| Formula | System | Functional | Remark | Result |
|---|---|---|---|---|
| aqueous-phase oxidation of Si(GeH₃)F₂-GeH₃ (a cluster representing SiGe) at the Si-Ge bond by the HO₂⁻ ion | 1 M etchant, 3 extra explicit solvent waters, competing path to the lowest found, oxidation in multiple steps | LC-ωPBE-D3(BJ)/SMD//B3LYP-D4 | this method missed its lab check; rough, as a constrained structure stands in for a saddle; ωB97M-V's barriers for Ge and SiGe are far above those from measured etch rates | overall free-energy barrier ΔG‡ (25 °C, largest climb from the reactants or any earlier minimum) 66.4 kJ mol⁻¹ |
| aqueous ZrF₃-OZr(OH)₃ + HF + H₃O⁺ reaction (Zr–O cleavage, ZrO₂ cluster model) | 3 extra explicit H2O, [etchant] = 1 M (pre-associated), not the lowest path found, metal first coordinates the incoming group | PBE0-D3(BJ)/SMD//B3LYP-D4 | this method missed its lab check; the metal has fewer neighbors than in many solids, so may react far more easily than its film; the metal may hold too few waters; ωB97M-V's barriers on metals are below measured ones; forms with a further bridge, which can be much lower, were left out | overall free-energy barrier ΔG‡ (25 °C, largest climb from the reactants or any earlier minimum) 51.9 kJ mol⁻¹ |
| splitting of SiF₃-OSi(OH)₃ (model cluster for SiO₂) at its Si–O bond by the HF₂⁻ anion together with the NH₄⁺ cation in aqueous medium | reactants plus 3 explicit H2O, preformed etchant complex conc. 1 M, associative mechanism | PBE0-D3(BJ)/SMD//B3LYP-D4 | this method missed its lab check | overall free-energy barrier ΔG‡ (25 °C, largest climb from the reactants or any earlier minimum) 27.7 kJ mol⁻¹; log10 of the Eyring rate constant per bond (s⁻¹) at 25 °C and 1 M preassociated etchant 7.9 |
| Si-O cleavage by aqueous HF/CH3COOH in a Si(OH)₂F-OSi(OH)₃ cluster representing SiO₂ | reactants plus 3 explicit H2O, preformed etchant complex conc. 1 M, associative mechanism | ωB97M-V/SMD//B3LYP-D4 | this method missed its lab check | overall free-energy barrier ΔG‡ (25 °C, largest climb from the reactants or any earlier minimum) 34.0 kJ mol⁻¹; log10 of the Eyring rate constant per bond (s⁻¹) at 25 °C and 1 M preassociated etchant 6.8 |
| Ge-H oxidation step for SiGe in aqueous PAA (peracetic acid) modeled with the GeH(SiH₃)F-H cluster | 3 extra explicit H2O, [etchant] = 1 M, multistep oxidation pathway | r2SCAN-D4/SMD//B3LYP-D4 | this method missed its lab check; B3LYP-D4 and ωB97M-V disagree, so the saddle may be misplaced; ωB97M-V's barriers for Ge and SiGe are far above those from measured etch rates | overall free-energy barrier ΔG‡ (25 °C, largest climb from the reactants or any earlier minimum) 61.7 kJ mol⁻¹; log₁₀(k_TST/s⁻¹) per bond (25 °C, [etchant] = 1 M) 2.0 |
| the aqueous cleavage of the Sn-O bond of Sn(OH)3-OSn(OH)3 (a cluster model of SnO2) by acid hydrolysis with H3O⁺ | 6 further explicit waters, etchant at 1 mol/L, hydrolysis | PBE0-D3(BJ)/SMD//B3LYP-D4 | this method missed its lab check; the metal has fewer neighbors than in many solids, so may react far more easily than its film; the metal may hold too few waters; ωB97M-V's barriers on metals are below measured ones; forms with a further bridge, which can be much lower, were left out | overall free-energy barrier ΔG‡ (25 °C, largest climb from the reactants or any earlier minimum) 38.3 kJ mol⁻¹; log₁₀(k_TST/s⁻¹) per bond (25 °C, [etchant] = 1 M) 6.1 |
| aqueous cleavage of the Si-O bond of Si(OH)3-OH by NH2OH (by its O) | 3 additional explicit H₂O, etchant at 1 mol L⁻¹, associative reaction path | DLPNO-CCSD(T)/CBS//B3LYP-D4 plus ωB97M-V/SMD solvation | this method missed its lab check | overall free-energy barrier ΔG‡ (25 °C, largest climb from the reactants or any earlier minimum) 78.6 kJ mol⁻¹; log₁₀(k_TST/s⁻¹) per bond (25 °C, [etchant] = 1 M) -1.0 |
| aqueous cleavage of the Ti-N bond of Ti(NH2)3-NHTi(NH2)3 (a cluster model of a nitrogen-rich nitride of Ti) by HO2⁻ (keeping its O-O bond) | extra explicit H2O: 3, etchant: 1 mol/L, pathway: direct, no adduct | r2SCAN-D4/SMD//B3LYP-D4 | this method missed its lab check; the metal has fewer neighbors than in many solids, so may react far more easily than its film; the metal may hold too few waters; ωB97M-V's barriers on metals are below measured ones; forms with a further bridge, which can be much lower, were left out | overall free-energy barrier ΔG‡ (25 °C, largest climb from the reactants or any earlier minimum) 19.9 kJ mol⁻¹; log₁₀(k_TST/s⁻¹) per bond (25 °C, [etchant] = 1 M) 9.3 |
| aqueous cleavage of the Si-H bond of Si(OH)-H on an edge of a ten-atom cage cut from silicon and capped with H, as on a (100) face (a cluster model of silicon) by HF | microsolvated by 3 extra waters, 1 mol/L etchant, associative route, not the most favorable path found | ωB97M-V/SMD//B3LYP-D4 | this method missed its lab check | overall free-energy barrier ΔG‡ (25 °C, largest climb from the reactants or any earlier minimum) 75.8 kJ mol⁻¹ |
| aqueous cleavage of the Sn-O bond of Sn(CH3)(OH)2-OSn(OH)2CH3 (a cluster model of a tin-oxo resist) by HF with H3O⁺ | 3 extra explicit H2O, [etchant] = 1 M (pre-associated), not the lowest path found, metal first coordinates the incoming group | ωB97M-V/SMD//B3LYP-D4 | this method missed its lab check; the metal has fewer neighbors than in many solids, so may react far more easily than its film; the metal may hold too few waters; ωB97M-V's barriers on metals are below measured ones; forms with a further bridge, which can be much lower, were left out | overall free-energy barrier ΔG‡ (25 °C, largest climb from the reactants or any earlier minimum) 56.1 kJ mol⁻¹ |
| breaking of the Si-N bond by F⁻(aq) in silicon nitride modeled as the cluster SiF₃-NHSiH₃ | 3 additional explicit H₂O, etchant at 1 mol L⁻¹, associative reaction path | ωB97M-V/C-PCM//B3LYP-D4 | this method missed its lab check; ωB97M-V's Si-N barriers are far below those from measured etch rates | overall free-energy barrier ΔG‡ (25 °C, largest climb from the reactants or any earlier minimum) 48.4 kJ mol⁻¹; log₁₀(k_TST/s⁻¹) per bond (25 °C, [etchant] = 1 M) 4.3 |
| reaction of HF with the indium silicate model compound In(OH)₂(H₂O)-OSi(OH)₃ to break the In–O bond under aqueous conditions | 3 extra explicit H2O, [etchant] = 1 M, incoming ligand coordinates to the metal first | LC-ωPBE-D3(BJ)/SMD//B3LYP-D4 | this method missed its lab check; the metal has fewer neighbors than in many solids, so may react far more easily than its film; the metal may hold too few waters; ωB97M-V's barriers on metals are below measured ones; forms with a further bridge, which can be much lower, were left out | overall free-energy barrier ΔG‡ (25 °C, largest climb from the reactants or any earlier minimum) 34.1 kJ mol⁻¹; log₁₀(k_TST/s⁻¹) per bond (25 °C, [etchant] = 1 M) 6.8 |
| OH⁻-mediated Si–O bond scission in [SiF₃–OB(OH)₃]⁻ (borosilicate glass cluster model) in water | with 3 extra explicit solvent waters and 1 molar etchant, a second alternative (associative) to the lowest-lying pathway found | ωB97M-V/C-PCM//B3LYP-D4 | this method missed its lab check; continuum solvation is poor at so high a charge | overall free-energy barrier ΔG‡ (25 °C, largest climb from the reactants or any earlier minimum) 64.4 kJ mol⁻¹ |
| cleavage of the Si–Si bond in the Si cluster model Si(SiH₃)₂(OH)-SiH₃ by aqueous F⁻ | 1 further explicit water, etchant at 1 mol/L, associative path | ωB97M-V/SMD//B3LYP-D4 | this method missed its lab check; B3LYP-D4 and ωB97M-V disagree, so the saddle may be misplaced; with so few waters the separated reactants lie too high, so the etchant seems too reactive | overall free-energy barrier ΔG‡ (25 °C, largest climb from the reactants or any earlier minimum) 30.4 kJ mol⁻¹; log₁₀(k_TST/s⁻¹) per bond (25 °C, [etchant] = 1 M) 7.5; base-10 logarithm of the second-order rate constant per bond in L/(mol·s) from the Eyring equation at 25 °C and infinite dilution 9.4 |
| the aqueous oxidation of the Si-Si bond of SiH2(OH)-SiH2OH (a cluster model of silicon) by HO2⁻ | 3 further explicit waters, etchant at 1 mol/L, multistep oxidation | PBE0-D3(BJ)/SMD//B3LYP-D4 | this method missed its lab check | overall free-energy barrier ΔG‡ (25 °C, largest climb from the reactants or any earlier minimum) 34.3 kJ mol⁻¹; log₁₀(k_TST/s⁻¹) per bond (25 °C, [etchant] = 1 M) 6.8 |
| the aqueous oxidation of the Ge-Ge bond of GeH2(GeH3)-GeH3 (a cluster model of germanium) by H2O2 with HCl | 3 further explicit waters, etchant at 1 mol/L, its parts already together, one-step oxidation | r2SCAN-D4/SMD//B3LYP-D4 | this method missed its lab check; ωB97M-V's barriers for Ge and SiGe are far above those from measured etch rates | overall free-energy barrier ΔG‡ (25 °C, largest climb from the reactants or any earlier minimum) 102.6 kJ mol⁻¹; log10 of the Eyring rate constant per bond (s⁻¹) at 25 °C and 1 M preassociated etchant -5.2 |
| HF₂⁻ attack on a Ge(GeH₃)₂(OH)-SiH₃ cluster representing SiGe with Ge–Si bond rupture in aqueous medium | microsolvated by 3 extra waters, 1 mol/L etchant, associative route, not the most favorable path found | ωB97M-V/C-PCM//B3LYP-D4 | this method missed its lab check; ωB97M-V's barriers for Ge and SiGe are far above those from measured etch rates | overall free-energy barrier ΔG‡ (25 °C, largest climb from the reactants or any earlier minimum) 155.5 kJ mol⁻¹ |
| the aqueous cleavage of the Al-O bond of AlF2(H2O)-OAl(OH)2(H2O) (a cluster model of Al2O3) by OH⁻ | 3 further explicit waters, etchant at 1 mol/L, hydrolysis | r2SCAN-D4/SMD//B3LYP-D4 | this method missed its lab check; the metal has fewer neighbors than in many solids, so may react far more easily than its film; the metal may hold too few waters; ωB97M-V's barriers on metals are below measured ones; forms with a further bridge, which can be much lower, were left out | overall free-energy barrier ΔG‡ (25 °C, largest climb from the reactants or any earlier minimum) 20.3 kJ mol⁻¹; log₁₀(k_TST/s⁻¹) per bond (25 °C, [etchant] = 1 M) 9.2 |
| aqueous wet-etch step in which water, with help from H₂SO₄, breaks the Si-O bond of the low-k OSG model Si(CH₃)(OH)₂-OSiH₃ | 3 extra explicit H2O, [preassociated etchant] = 1 M, associative alternative to the lowest-energy path found | r2SCAN-D4/SMD//B3LYP-D4 | this method missed its lab check | overall free-energy barrier ΔG‡ (25 °C, largest climb from the reactants or any earlier minimum) 80.3 kJ mol⁻¹ |
| Si-N cleavage by F⁻(aq) + NH₄⁺(aq) in Si(NHSiH₃)₃-NH₂ (SiN cluster model) | reactants plus 3 explicit H2O, preformed etchant complex conc. 1 M, associative mechanism | ωB97M-V/C-PCM//B3LYP-D4 | this method missed its lab check; ωB97M-V's Si-N barriers are far below those from measured etch rates | overall free-energy barrier ΔG‡ (25 °C, largest climb from the reactants or any earlier minimum) 53.6 kJ mol⁻¹; log10 of the Eyring rate constant per bond (s⁻¹) at 25 °C and 1 M preassociated etchant 3.4 |
| aqueous oxidation of the Si-Si bond of SiH-Si at a corner of a ten-atom cage cut from silicon and capped with H, as on a (111) face (a cluster model of silicon) by peracetic acid | concerted oxidation with 3 additional explicit waters, etchant concentration 1 mol L⁻¹ | ωB97M-V/C-PCM//B3LYP-D4 | this method missed its lab check | overall free-energy barrier ΔG‡ (25 °C, largest climb from the reactants or any earlier minimum) 140.1 kJ mol⁻¹; log₁₀(k_TST/s⁻¹) per bond (25 °C, [etchant] = 1 M) -11.8 |
| aqueous-phase hydrolysis of the Si-Ge linkage by water in the Si(GeH₃)(OH)₂-GeH₃ cluster representing SiGe | pure water, 3 explicit water molecules added, direct adduct-free alternative to the lowest pathway identified | DLPNO-CCSD(T)/CBS//B3LYP-D4 plus ωB97M-V/SMD solvation | this method missed its lab check; ωB97M-V's barriers for Ge and SiGe are far above those from measured etch rates | overall free-energy barrier ΔG‡ (25 °C, largest climb from the reactants or any earlier minimum) 93.9 kJ mol⁻¹ |
| aqueous-phase Ge–Ge cleavage reaction of Ge(GeH₃)₃-GeH₃ (a cluster model for Ge) with F⁻ | extra explicit H2O: 3, etchant: 1 mol/L, pathway: direct, no adduct | LC-ωPBE-D3(BJ)/SMD//B3LYP-D4 | this method missed its lab check; ωB97M-V's barriers for Ge and SiGe are far above those from measured etch rates | overall free-energy barrier ΔG‡ (25 °C, largest climb from the reactants or any earlier minimum) 185.8 kJ mol⁻¹; log₁₀(k_TST/s⁻¹) per bond (25 °C, [etchant] = 1 M) -19.8 |
| wet-chemical oxidation of the Ge-H bond in GeH(GeH₃)₂-H (cluster model for Ge) with an aqueous H₂O₂ solution | concerted oxidation with 4 additional explicit waters, etchant concentration 1 mol L⁻¹ | ωB97M-V/SMD//B3LYP-D4 | this method missed its lab check; B3LYP-D4 and ωB97M-V disagree, so the saddle may be misplaced; probably too high, as this functional overestimates saddles with a long O-O bond; ωB97M-V's barriers for Ge and SiGe are far above those from measured etch rates | overall free-energy barrier ΔG‡ (25 °C, largest climb from the reactants or any earlier minimum) 157.9 kJ mol⁻¹; log₁₀(k_TST/s⁻¹) per bond (25 °C, [etchant] = 1 M) -14.9; base-10 logarithm of the second-order rate constant per bond in L/(mol·s) from the Eyring equation at 25 °C and infinite dilution -14.9 |